{"compound": "CaGa6", "space_group": "No. 123", "method": "PET-MAD-S 1.6 (machine-learned potential)", "volume [Å³/atom]": 19.9}
{"compound": "CaAuZn2", "space_group": "R3m", "method": "PET-MAD-S 1.6 (machine-learned potential)", "volume [Å³/atom]": 20.9}
{"compound": "BaRh", "space_group": "No. 194", "method": "DFT-HSE06", "lowest optical phonon at the zone centre (negative if imaginary) [cm⁻¹]": 35.54}
{"compound": "K3In2I5", "space_group": "No. 12", "system": "fixed Tl3In2I5 cell", "method": "DFT-HSE06", "calculated smallest direct gap [eV]": 3.133}